DFT results

monoclinic HfO2 (P21/c), Lu on Hf's site next to Ta on Hf's site, charge -1, spin 1/2, about C1 symmetry, nucleus: Hf with 7 O at 2.04 to 2.24 Å, 3.41 Å from the atom with the most spin; DFT-HSE06 (remark: hardly checked against measurements for such a metal; the isotropic part lacks core polarization); hafnium-177 hyperfine interaction tensor eigenvalue closest to zero: 20.1 MHz; principal component of A(¹⁷⁷Hf) with the second-largest magnitude: 21.0 MHz; largest-magnitude principal value of the ¹⁷⁷Hf hyperfine tensor: 21.5 MHz